PET-OMat-S (machine-learned potential) run on Ag₂HgSe₃SiTe (No. 8), (010) in-plane biaxial strain of -1.5% finished: energy relative to the unstrained cell = 2.543 meV/atom, mean in-plane stress, positive in tension = -0.980 GPa
r2SCAN run on NiSi (No. 12) finished: density of states within about 0.2 eV of the Fermi level = 0.302 states/eV per atom, shear modulus (Hill average) = 94.95 GPa, Young's modulus (Hill average) = 244.9 GPa, Poisson's ratio (Hill average) = 0.290, longitudinal speed of sound in a polycrystal = 7.263 km/s, transverse speed of sound in a polycrystal = 3.952 km/s; vs experimental value: NiSi (Pnma): Young's modulus = 132 GPa (average in polycrystalline thin film)
rev-vdW-DF2 run on SrGeBr6 (Fm-3m) finished: lowest optical phonon at the zone centre (negative if imaginary) = -44.39 cm⁻¹
PBEsol run on CaINSr (No. 160) finished: shear modulus (Hill average) = 30.76 GPa, Young's modulus (Hill average) = 76.79 GPa, energy relative to the R-3m structure = -0.30 meV/atom, Poisson's ratio (Hill average) = 0.248, longitudinal speed of sound in a polycrystal = 4.452 km/s